Within r2SCAN ΔSCF, a Zn atom (neighbours O at 1.99, 2.02, 2.06, 2.07 and 2.19 Å; nearest metal Ga at 2.63 Å) in a-InGaZnO₄ at a low density of 5.24 g/cm³ (defect-free quenched configuration #5) (remark: not checked against measurements; a learned potential made the glass) is found to have a Zn 2p core-level binding energy shift relative to the Zn average in the defect-free film of -0.04 eV.